Calculated properties

formula  space group  system  functional  remark  formation enthalpy [eV]
zirconium nitride (Zr$_2$N)  P4$_2$/mnm  neutral N vacancy, 24-atom cell, N-rich  MACE-MPA-0 (machine-learned potential)  -  4.0
Mo$_6$PtAl intermetallic  Pm-3  neutral Pt vacancy, 32-atom cell, from the pure elements  PET-OMAD-S (machine-learned potential)  -  4.2
InGaS3  R32  neutral Li interstitial, 30-atom cell, from the pure elements  DFT-PBE  -  -1.1
AlZr$_2$N MAX phase  -  neutral Al vacancy, 32-atom cell, from the pure elements  DFT (r2SCAN)  doubtful: it includes the strain energy of another functional's geometry  3.1
AlCu intermetallic  R-3m  neutral antisite Cu on the Al sublattice, 32-atom cell, Al-rich  PET-MAD-S 1.6 (machine-learned potential)  -  0.2
galena (PbS)  -  neutral antisite S on the Pb sublattice, 32-atom cell, Pb-rich  DFT (LDA)  doubtful: it includes the strain energy of another functional's geometry  4.2
InCu7O4  P2/m  neutral O vacancy (3-fold site), 24-atom cell, from the pure elements  MACE-MPA-0 (machine-learned potential)  -  2.2
dolomite-type BaB2TiO6  R-3  neutral O vacancy, 30-atom cell, from the pure elements  DFT (r2SCAN)  -  6.2
niobium aluminum antimonide (Nb$_6$AlSb)  Pm-3  neutral Al vacancy, 32-atom cell, from the pure elements  DFT-PBE  -  4.3
Zn$_4$GeSiO$_8$  I-4  neutral Si self-interstitial, 28-atom cell, from the pure elements  DFT-PBEsol  -  1.9
LiIO$_3$  P6$_3$  neutral Li vacancy, 30-atom cell, from the pure elements  PBE+D3(BJ)  doubtful: it includes the strain energy of another functional's geometry  5.0
Pb2ZrTiO6  P4mm  neutral Pb vacancy (site 2 of 2), 30-atom cell, from the pure elements  DFT-PBE  -  4.6
ordered Ga$_{0.5}$Al$_{0.5}$N  P3m1  neutral Ga vacancy (site 1 of 2), 32-atom cell, from the pure elements  SevenNet-0 (machine-learned potential)  -  7.0
Ga4TeSeS2  P3m1  neutral Te-on-S antisite (site 1 of 2), 32-atom cell, from the pure elements  PBE+D3(BJ)  -  0.8
NiTi$_2$ intermetallic  Fm-3m  neutral antisite Ti on the Ni sublattice, 24-atom cell, Ti-rich  DFT-PBE  -  2.7
Ga$_3$InB$_2$P$_6$  P3m1  neutral P vacancy (site 1 of 6), 36-atom cell, from the pure elements  DFT (LDA)  doubtful: it includes the strain energy of another functional's geometry  2.8
GaTe  -  neutral Te-on-Ga antisite (site 2 of 3) in a sheet, 36-atom cell, Te-rich  DFT-PBE  doubtful: it includes the strain energy of another functional's geometry  1.5
SnGe$_3$Si$_8$  P3m1  neutral Ge vacancy (site 2 of 3), 36-atom cell, from the pure elements  PW91  doubtful: it includes the strain energy of another functional's geometry  2.8
ordered In$_{0.5}$Ga$_{0.5}$N  P3m1  neutral N vacancy (next to 1 Ga and 3 In), 36-atom cell, from the pure elements  PBEsol+D3  doubtful: it includes the strain energy of another functional's geometry  1.8
MoVSSe₃  P3m1, no. 156  neutral Se vacancy (Vac_Se) (site 3 of 3), 24-atom cell, from the pure elements  PBE+D3(BJ)  -  3.0
CsCl-type AlRu  -  neutral Ru vacancy, 32-atom cell, Al-rich  MACE-MPA-0 (machine-learned potential)  -  0.1
zinc-blende GaSb  F-43m  neutral Ga-on-Sb antisite, 32-atom cell, Sb-rich  DFT (r2SCAN)  doubtful: it includes the strain energy of another functional's geometry  1.5
TaNbCo6  P4/mmm  neutral Co vacancy (next to 8 Co and 4 Nb), 32-atom cell, from the pure elements  DFT-PBE  -  2.0
Zr2AlC MAX phase  P63/mmc  neutral Al vacancy, 32-atom cell, from the pure elements  DFT-PBEsol  -  2.6